First-principles data

Q: What does r²SCAN molecular dynamics give for one impact of a neutral 25 eV Cl atom on adsorbate-free Ru(0001) (0° off normal, aimed 0.1 Å from the uppermost Ru, initial line of flight 0.10 Å from top Ru and 1.48 Å from Ru at depth 2.0 Å, T$_{sub}$ = 0 K) (remark: one trajectory, not a mean)?
A: The kinetic energy of the atoms that stay (at the run's end, after 704 fs) is 5.01 eV, the gain in potential energy (at the run's end, after 704 fs) is 4.06 eV and the energy carried off by the damping that stands for the surrounding solid (at the run's end, after 704 fs) is 10.52 eV.

Q: What does r²SCAN molecular dynamics give for one impact of a neutral 25 eV Ar atom on initially bare TiN(100), after adding 8.4 O per nm² (along the normal, straight-in line passing 1.91 Å from O (z = +0.2 Å) and 0.89 Å from N (z = −2.0 Å), z from the top, slab at 0 K) (remark: one trajectory, not a mean)?
A: The kinetic energy of the atoms that stay (at the run's end, after 393 fs) is 3.94 eV, the gain in potential energy (at the run's end, after 393 fs) is 7.48 eV and the energy carried off by the damping that stands for the surrounding solid (at the run's end, after 393 fs) is 12.05 eV.

Q: What does r²SCAN molecular dynamics give for one impact of a neutral 15 eV Ar atom on clean (100) surface of Si$_{0.5}$Ge$_{0.5}$ with a p(2×2) arrangement of buckled dimers (incident along the normal, aimed at a point 0.1 Å from the highest Si atom, on a line that passes 0.10 Å from Si 0.9 Å below the top and 1.97 Å from Ge 3.1 Å below the top, slab at 0 K) (remark: one trajectory, not a mean)?
A: The kinetic energy of the atoms that stay (at the run's end, after 508 fs) is 4.80 eV, the gain in potential energy (at the run's end, after 508 fs) is 5.23 eV and the energy carried off by the damping that stands for the surrounding solid (at the run's end, after 508 fs) is 3.08 eV.

Q: What does r²SCAN molecular dynamics give for one impact of a neutral 5 eV H atom on bare MgO(100) slab (incident along the normal, aimed at a point 0.1 Å from the highest Mg atom, on a line that passes 0.10 Å from Mg at the top and 0.09 Å from O 2.1 Å below the top, slab at 0 K) (remark: one trajectory, not a mean)?
A: The kinetic energy of the atoms that stay (at the run's end, after 79 fs) is 0.37 eV, the gain in potential energy (at the run's end, after 79 fs) is 0.27 eV and the energy carried off by the damping that stands for the surrounding solid (at the run's end, after 79 fs) is 0.01 eV.

Task: estimate the r²SCAN molecular dynamics result for one impact of a neutral 15 eV Ar atom on free sheet of graphene (incident along the normal, aimed at a point 0.1 Å from the middle of the widest gap between the top atoms, on a line that passes 1.32 Å from C at the top and 1.36 Å from C at the top, slab at 0 K) (remark: one trajectory, not a mean).
Answer: kinetic energy of the atoms that stay (at the run's end, after 142 fs) 7.78 eV, gain in potential energy (at the run's end, after 142 fs) 5.12 eV and energy carried off by the damping that stands for the surrounding solid (at the run's end, after 142 fs) 0.64 eV

Q: What does r²SCAN molecular dynamics give for one impact of a neutral 50 eV Ar atom on hydroxylated monoclinic HfO2(-111), with 2.3 terminal OH, 2.3 bridging OH and 2.3 H2O per nm² (along the normal, straight-in line passing 1.16 Å from H (z = +0.2 Å) and 1.18 Å from O (z = −0.3 Å), z from the top, slab at 0 K) (remark: the total energy wasn't well conserved; one trajectory, not a mean)?
A: The kinetic energy of the atoms that stay (at the run's end, after 317 fs) is 14.07 eV, the gain in potential energy (at the run's end, after 317 fs) is 18.77 eV and the energy carried off by the damping that stands for the surrounding solid (at the run's end, after 317 fs) is 10.17 eV.

Q: What does r²SCAN molecular dynamics give for one impact of a neutral 35 eV Ar atom on p(2×2)-reconstructed Si(100) (initially bare, buckled dimers) after an uptake of 10.2 Cl atoms nm⁻² (normal incidence, b = 1.55 Å and 1.81 Å to Cl atoms at 0.7 Å and 1.9 Å below the top respectively, T$_s$ = 0 K) (remark: one trajectory, not a mean)?
A: The kinetic energy of the atoms that stay (at the run's end, after 702 fs) is 6.06 eV, the gain in potential energy (at the run's end, after 702 fs) is 10.39 eV and the energy carried off by the damping that stands for the surrounding solid (at the run's end, after 702 fs) is 17.02 eV.

Task: estimate the r²SCAN molecular dynamics result for one impact of a neutral 50 eV Ar atom on AlN(0001), with NH2 on three in four of the top Al atoms and NH3 on the rest (incident along the normal, on a line that passes 0.88 Å from H 0.5 Å above the top and 0.77 Å from H 0.3 Å above the top, slab at 0 K) (remark: one trajectory, not a mean).
Answer: kinetic energy of the atoms that stay (at the run's end, after 306 fs) 12.01 eV, gain in potential energy (at the run's end, after 306 fs) 21.07 eV and energy carried off by the damping that stands for the surrounding solid (at the run's end, after 306 fs) 13.77 eV